Computed values

In4SbP3 (space group P-43m), +2.4% biaxial strain in the (001) plane; PBE (remark: without LO-TO splitting); ω_max(Γ): 277 cm^-1
Na3Cu3NAs (space group Pmmm); PET-OMAD-S (machine-learned potential) (remark: without LO-TO splitting); ω_max(Γ): 892 cm^-1
GaBAs2 (space group R3m); PBEsol (remark: without LO-TO splitting); ω_max(Γ): 638 cm^-1
vanadium oxide VO2 (space group Fm-3m), under an applied pressure of 6 GPa; PBEsol (remark: without LO-TO splitting); ω_max(Γ): 583 cm^-1 [observed: VO2 (low-temperature phase, P21/c) at ambient pressure: highest zone-centre phonon = 710 cm⁻¹ (infrared-active, E perpendicular to a_m, infrared spectroscopy)]
hexagonal close-packed Pd; PBEsol (remark: without LO-TO splitting); ω_max(Γ): 224 cm^-1
PbGeSi4N8 (space group I-4); PET-OMat-S (machine-learned potential) (remark: without LO-TO splitting); ω_max(Γ): 955 cm^-1
CuAu-I-type Ga2SbAs; LDA (remark: without LO-TO splitting); ω_max(Γ): 245 cm^-1
hafnium zirconium tungsten chloride HfZr2WCl12 (space group R-3m); PET-MAD-S 1.6 (machine-learned potential) (remark: without LO-TO splitting); ω_max(Γ): 412 cm^-1